Calculations on a Zn atom (with a share of the trapped electrons; neighbours O at 2.01, 2.02 and 2.03 Å; nearest metal Zn at 2.56 Å; 1.86 Å from the defect) at an O vacancy holding one H (charge -1; as H on metal; the missing O was bonded to 1 In and 2 Zn; nearest metals In at 1.7 Å, Zn at 1.8 Å, Zn at 1.9 Å, Zn at 2.5 Å and Zn at 3.2 Å) in amorphous InGaZnO4 with a low mass density of 5.24 g cm⁻³ with HSE06 ΔSCF on r²SCAN geometries (remark: not checked against measurements; a learned potential made the glass; metals trap two of the electrons, and in HSE06 such forms are almost never as stable as charge +1; without the cell's charged background, about 0.2 eV higher per unit of positive charge) yield an EB(Zn 2p) − ⟨EB(Zn 2p, defect-free film)⟩ of 0.12 eV.